- uncoated RuAl(110) substrate, ordered monolayer of the carboxylic acid C5H10O2 (R-COOH → RCOO* + ½ H2, R = butyl), 5.32 molecules per nm², 2 per cell: r²SCAN+rVV10 on rev-vdW-DF2 geometries (remark: not checked against measurements; r2SCAN+rVV10's magnetism here may be an artefact) per-molecule reaction energy ΔEr (from the uncoated surface and gaseous reactant, ΔEr < 0 favorable) -1.65 eV, bare-surface work function Φ0 4.81 eV
- Ga2O3 with an amorphous structure, O atom (bonded to 3 Ga; 3.82 Å from the defect) at an O vacancy (charge +2; the missing O was bonded to 3 Ga; nearest metals Ga at 2.4 Å, Ga at 2.7 Å, Ga at 2.8 Å, Ga at 3.0 Å and Ga at 3.0 Å): HSE06 on r²SCAN geometries (remark: such values missed their lab check; a learned potential made the glass) nuclear quadrupole coupling constant C_Q of ¹⁷O 6.08 MHz